First-principles data

compound  space group  system  functional  remark  result
monoclinic S₂Se₂SnZr  Cc  -  r²SCAN  -  calculated maximum gap around the Fermi energy 0.325 eV; calculated E_LUMO − E_HOMO 0.325 eV
monoclinic Ag₂BaF₈Ti  P2/m  neutral V_F (1-fold site), 36-atom cell  GGA-PBEsol  -  net magnetic moment of the simulation cell (spin only) 0.937 μ_B; maximum local spin moment 0.318 μ_B
trigonal AgRh₂Sr₆  P-31m  Pd_Rh, 16.7% Pd  r²SCAN  -  electronic density of states near the Fermi level (within about 0.4 eV) 0.553 states/eV per atom
tetragonal Ru₅Sc₄Zr  P4/mmm  (110) facet, 9.0 Å film  HISS  -  vacuum work function 4.00 eV
orthorhombic CP₂Sc₄  Pbam  (010) facet, 15.5 Å film  r²SCAN  -  electronic density of states near the Fermi level (within about 0.2 eV) 0.800 states/eV per atom
tetragonal AlGaIn₂Sb₄  P-4m2  -  r²SCAN  -  calculated maximum gap around the Fermi energy 0.423 eV; calculated E_LUMO − E_HOMO 0.423 eV
monoclinic Cd₂HgMg₂S₅  Cm  (010) facet, 4.1 Å film  r²SCAN  -  conduction band minimum below the vacuum level 3.64 eV
monoclinic Ca₂Mg₃O₆Sr  C2/m  -  r²SCAN  -  mean atomic volume 12.3 Å³/atom
orthorhombic Ba₂F₆Pb  Immm  -  GGA-PBEsol  -  calculated band gap E_g 4.88 eV
Cd2GeAs4  Pnma  Ta substituting for Cd, 1 in 8  HSE06  -  calculated E_LUMO − E_HOMO 0.000 eV
stibnite (S₃Sb₂)  -  Br_S (3-fold site), 1 in 24  r²SCAN+D3(BJ)  -  substitutional energy 0.29 eV
tetragonal Al₄CuMo  I4/mmm  neutral V_Cu, 24-atom cell  HSE06  -  electronic density of states near the Fermi level (within about 0.4 eV) 0.140 states/eV per atom
rhombohedral Cl₃GeNa  R3c  neutral V_Ge, 30-atom cell, from the pure elements  GGA-PBEsol  -  defect formation energy 1.04 eV
monoclinic HfMg₃MnN₆Ti  C2  -  HSE06  -  calculated band gap E_g 1.52 eV
La3Y2  R-3m  (10-11) surface, 9.3 Å film  r²SCAN  -  surface energy per unit area 0.96 J/m^2
orthorhombic La₃Sn₂Zn₂  Immm  (100) facet, 8.9 Å film  optPBE-vdW  doubtful: it includes the strain energy of another functional's geometry  surface energy per unit area 1.06 J/m^2